First-principles data

bromine-terminated silicon (100) in the 2×1 reconstruction (one Br at each end of every dimer), one impact of a neutral 25 eV Cl atom, incident along the normal, on a line that passes 0.93 Å from Br 2.1 Å above the top and 0.70 Å from Si at the top, slab at 0 K by r2SCAN molecular dynamics (remark: not checked against measurements; one trajectory, not a mean) -> kinetic energy of the Br ejected from the front 6.17 eV, exit angle of the Br ejected from the front (from the normal) 43 degrees